Calculated properties

Crystal; Symmetry; Case; Theory; Remark; Result
single F-for-O substitution in an amorphous InGaZnO4 model obtained by cooling at 270 K ps⁻¹; -; at an O site originally bonded to Ga at 1.90 Å, Ga at 2.04 Å, In at 2.12 Å, In at 2.30 Å, Fermi level at the conduction band minimum, against ½F2 and ½O2; HISS; "a learned potential made the glass; not checked against measurements; one site in one model; includes a lasting rearrangement of the glass"; defect formation energy, q = +1 -0.72 eV
CHC(O)CCHC* on Ir(100); -; -; RPBE//rev-vdW-DF2; the same calculation in rev-vdW-DF2 missed its lab check; E_form (ref. CH4(g), H2O(g), H2(g)) 6.84 eV
CHN(CH)CH2CH2N adsorbed on Co/Si-terminated CoSi2(110); -; -; rev-vdW-DF2; this method missed its lab check; E_form (ref. CH4(g), NH3(g), H2(g)) 3.92 eV
H* on Al-terminated NiAl(100) (* = surface-bound atom); -; -; RPBE//rev-vdW-DF2; the same calculation in rev-vdW-DF2 missed its lab check; E_form (ref. H2(g)) -0.42 eV
SiHBr/HfSi(210) (Si termination, lattice parameters b < c < a); -; -; rev-vdW-DF2; this method missed its lab check; E_form (ref. SiH4(g), HBr(g), H2(g)) -1.95 eV
interstitial Cu near the interface of amorphous Al2O3 on amorphous InGaZn4O7; -; 1.8 Å into the amorphous Al2O3 from interface 1, bonded to 4 O at charge +3, bonded to 4 O at charge +1, Fermi level at the VBM of amorphous InGaZn4O7, against fcc Cu; DFT-r2SCAN; "one site in one model; not checked against measurements"; formation energy (q = +1) -0.11 eV
C atom adsorbed on the Al/Co-terminated (110) surface of CoAl; -; -; rev-vdW-DF2; this method missed its lab check; formation energy (reference species: CH4(g), H2(g)) 1.47 eV
Hf(CpH)Cl2 adsorbed on Hf/N-terminated HfN(100); -; -; optB88-vdW//rev-vdW-DF2; the same calculation in rev-vdW-DF2 missed its lab check; formation energy referenced to solid Hf and gas-phase CH4, HCl and H2 -0.85 eV
SiCH3(ads) on the mixed Si–Ti termination of C54-TiSi2(131) (unit cell edges a < b < c); -; -; r2SCAN+rVV10//rev-vdW-DF2; the same calculation in rev-vdW-DF2 missed its lab check; E_form (ref. CH4(g), SiH4(g), H2(g)) -0.84 eV
an O vacancy in amorphous In-Mg-Zn oxide (In:Mg:Zn = 3:1:2); -; mean over sites, Fermi level at the conduction band minimum, against ½O2; DFT-r2SCAN; "a learned potential made the glass; not checked against measurements"; defect formation energy, q = +2 2.36 eV
indium substituting for hafnium near the interface of amorphous HfO2 on amorphous InGaZnO4; -; 0.4 Å into the amorphous HfO2 from interface 1, at a site bonded to 6 O, Fermi level at the VBM of amorphous InGaZnO4, against tetragonal In and hcp Hf; HISS; "one site in one model; not converged with the cell's size; a hybrid's energy for a metal is a doubtful reference; not checked against measurements"; "formation energy (q = 0) 8.03 eV; formation energy (q = -1) 9.50 eV"
Ru2Al3; I4/mmm, tetragonal; neutral Ru vacancy, rich limits set by the pure elements or spontaneous vacancies, ignoring other compounds; RPBE on r2SCAN geometries; not checked against measurements; "defect formation energy (Ru-rich) 2.33 eV; defect formation energy (Al-rich) 0.64 eV"